Simulation summary

At the DFT-PBEsol level, ordered Pd2Ge0.75Si0.25 [P-6m2, No. 187] shows a density of states within about 0.4 eV of the Fermi level of 0.452 states/eV per atom.
At the DFT-PBEsol level, Li3As [P63/mmc] (on the lattice of Li3Sb) shows a bulk modulus of 15 GPa.